Computed values

[r2SCAN+rVV10] hydroxylated monoclinic HfO2(001), with 7.6 bridging OH per nm², surface Hf atom (bonded to 6 O, and to F of the adsorbate; 1.1 Å below the adsorbate-free surface's top heavy atom) beside reacted ClF3 (split into ClF2 (on Hf and O) and F (on Hf)), coverage 0.95 per nm² (remark: other products may be lower): smallest bonded Hf–O distance = 2.04 Å, largest bonded Hf–O distance = 2.28 Å, r(Hf_surf–F_ads) = 2.16 Å